Computed values

When the gas-phase oxidative addition Mo(CH2CHCH2)Cp(CO) + NH3 → MoH(CH2CHCH2)(NH2)Cp(CO) is calculated with transition-state theory with Eckart tunneling on PW6B95-D3(BJ)//ωB97X-D3(BJ) (remark: the same calculation in ωB97M-V missed its lab check on rates; may be far slower at low pressure), the log10 of the bimolecular rate constant in cm³/(molecule·s) at 100 °C (high-pressure limit) is -19.3, the log10 of the bimolecular rate constant in cm³/(molecule·s) at 200 °C (high-pressure limit) is -18.2, the log10 of the bimolecular rate constant in cm³/(molecule·s) at 300 °C (high-pressure limit) is -17.4 and the log10 of the bimolecular rate constant in cm³/(molecule·s) at 400 °C (high-pressure limit) is -16.8.
We ran rev-vdW-DF2//r2SCAN+rVV10 on the reaction O-H* + HfCl4 → O-HfCl3* + HCl at a full inhibitor layer of butylphosphonic acid (bound by BuPO3H2 + OH* → PC4H10O3* + H2O; 3.3 per nm²) on amorphous HfO₂ surface bearing 6.7 OH groups per nm² (1.19 nm² cell) (remark: not checked against measurements; one patch of a glass that a learned potential made; the top may be a constrained point on the way into the layer) and found that its apparent activation energy relative to the separated reactants is -0.07 eV, its surface reaction barrier starting from the adsorbed state is 0.87 eV and its ΔE‡ shift of the TS level by the inhibitor (inhibited − uninhibited, best site on each) is 1.24 eV.